Calculated properties

H_i near the a-HfO₂/a-SiO₂ interface, 0.4 Å inside a-SiO₂ from interface 2, coordinated by 1 O (q = +1) or 1 Si (q = -1) | HSE (remark: one site in one model; a metastable level; the H stays a proton, with its electrons on the stack's own atoms; this method missed its lab check) | thermodynamic charge-state transition energy (+1/0) measured from the valence band top of amorphous HfO₂: 5.10 eV | energy from the +1/0 transition level up to the amorphous HfO₂ CBM: 0.46 eV | thermodynamic charge-state transition energy (+1/0) measured from the valence band top of amorphous SiO₂: 5.56 eV | energy from the +1/0 transition level up to the amorphous SiO₂ CBM: 1.91 eV
interstitial H near the interface of amorphous HfO2 on amorphous Al2O3, 0.8 Å into the amorphous Al2O3 from interface 2, bonded to 1 O at charge +1, bonded to 2 Hf at charge -1 | TASK (remark: one site in one model; a metastable level in HSE06; the H stays a proton, with its electrons on the stack's own atoms; not converged with the cell's size; a charge may be bound only by the small cell; the same calculation in HSE06 missed its lab check) | thermodynamic charge-state transition energy (0/-1) measured from the valence band top of amorphous HfO₂: 1.12 eV